compound, space group, case, method, calculated electronic band gap [eV], experiment
CrBi3Se6S2, C2/m, -, PBEsol+DMFT, 0.00, -
MgMnSn, P4/nmm, alternating spin-up and spin-down (001) planes, PBEsol, 0.00, -
La2CdPtO6, R-3, -, B3LYP, 3.81, -
tetragonal TiRh, -, +3% strain applied along the [001] axis, HSE12s, 0.00, "unstrained TiRh (phase not stated): band gap = 0 eV (a metal, no gap)"